Simulation summary

Task: estimate the PET-OMat-S (machine-learned potential) result for the v_Sn[0] defect in Ag₃CuCo₂Sn₂ [R3̄m] (32 atoms per supercell, pure elements as reference).
Answer: defect formation enthalpy ΔH_f 1.97 eV

Task: estimate the DFT-PBEsol result for the Cd_Pd defect in La₂CoPdC [P4/mmm] (on 1 of 6 sublattice sites).
Answer: energy of substitution 0.74 eV

Q: What does HSEsol give for the Ba₂SeTe(001) surface [Pmmn] (t_film = 9.6 Å)?
A: The computed bandgap is 2.14 eV.

Q: What does DFT-HSE06 give for the (110) surface of Nb4W3Mo4 [C2/m] (4.4 Å film) (remark: doubtful: it includes the strain energy of another functional's geometry)?
A: The specific surface energy is 3.13 J/m^2.

Q: What does DFT-HSE06 give for the Pd₃Bi(100) surface [Pmma] (t_film = 16.4 Å)?
A: The average DOS within approximately ±0.2 eV of the Fermi level is 0.380 states/eV per atom.

Q: What does EAM (force field) give for NiAgAl₃ [R3m]?
A: The lowest zone-center optical phonon frequency (negative if imaginary) is 65.28 cm-1.

Q: What does HSE12s give for the CdAlSbSe(112̄0) surface [R3m] (t_film = 15.2 Å)?
A: The valence band maximum below the vacuum level is 5.55 eV.

Task: estimate the DFT (LDA) result for the SrCaSi₄(100) surface [I4̄m2] (t_film = 6.5 Å).
Answer: average DOS within approximately ±0.2 eV of the Fermi level 0.425 states/eV per atom

Q: What does DFT-r2SCAN give for a neutral Cu vacancy (next to 2 Cu) in La3PdCu3 [Imm2] (35-atom cell, from the pure elements)?
A: The defect formation enthalpy ΔH_f is 0.85 eV.

Task: estimate the DFT-PBEsol result for Zn₆GeO₈ [Fm3̄m] (remark: doubtful).
Answer: total (electronic + ionic) dielectric constant 17.6

Task: estimate the DFT-r2SCAN result for the (100) surface of Mg4NiO5 [C2/m] (17.1 Å film).
Answer: workfunction 4.22 eV

Q: What does LDA+U+SOC give for La substituting for Gd in GdNi2 [Fd-3m] (1 in 8)?
A: The average DOS within approximately ±0.4 eV of the Fermi level is 0.628 states/eV per atom, the net spin magnetisation per cell is 49.47 μB, the largest on-site spin moment is 6.905 μB and the maximum absolute local orbital moment is 0.009 μB.